DFT results

[DFT (r2SCAN)] ScInGa2N4 (C2/m): mass density = 6.862 g cm⁻³, average nearest-neighbor distance ⟨dNN⟩ = 2.164 Å, a = 10.33 Å, cell length b = 3.139 Å, c = 5.383 Å, β angle of the conventional unit cell = 100.0 °
[PBEsol+D3(BJ)] GaAl₂BSb₄ (R3m, rhombohedral): calculated E_gap = 0.00 eV
[hybrid DFT (HSE06)] Pb₃Zn₂Se₅ (R3m, rhombohedral), on the lattice of Pb3Zn2S5: calculated smallest valence-to-conduction band gap at the same k-point = 1.042 eV
[rVV10] SnCl2 (P212121), on the lattice of GeCl2 (remark: without LO-TO splitting): highest optical phonon frequency at Γ = 240 cm⁻¹